Within r2SCAN, Mg2InTaO6 [R3] is found to have a formation energy of -2.74 eV per atom.
triclinic Y6PtCl10 [P-1] was studied in r²SCAN+rVV10, where its formation energy equals -2.30 eV per atom.
Within r2SCAN, triclinic Sr6Ni2MnMo3O18 [P-1] is found to have a formation energy of -2.58 eV per atom.
Lu6Nb6C11 [C2/m] was studied in r2SCAN, where its formation energy equals -0.53 eV per atom.
tetragonal SnTe [I4/m] was studied in r²SCANh, where its formation energy equals -0.22 eV per atom. Experiment gives SnTe (Fm-3m) a formation enthalpy of -61.3 kJ/mol (298 K).
tetragonal SrTh3RuS3 [P4/mmm] was studied in r²SCAN+rVV10, where its formation energy equals -1.71 eV per atom.
orthorhombic Ba2RuO3 [Immm] was studied in r2SCAN, where its formation energy equals -2.17 eV per atom.
Within r2SCAN, rhombohedral Mg22Ti6O27 [R-3m] is found to have a formation energy of -2.85 eV per atom.
TlScSiSeS3 [P21] was studied in r2SCAN, where its formation energy equals -1.18 eV per atom.
monoclinic Rb3GdHf2O4N2 [C2/m] was studied in r2SCAN, where its formation energy equals -2.29 eV per atom.
Within r2SCAN, Zn20Ge2Si18AsN39 [P1] is found to have a formation energy of -0.85 eV per atom.
Within r²SCAN+rVV10, cubic YRhTe [F-43m] is found to have a formation energy of -1.25 eV per atom.